F at the Σ17 (530)/[001] STGB of body-centered cubic Mo, area per solute atom of 0.87 nm² / RPBE (remark: only its sign in r2SCAN was checked against measurements) / change in Griffith work of interfacial separation per solute atom (Rice-Wang, negative if embrittling), solute kept at the site where cleavage finds it -3.17 eV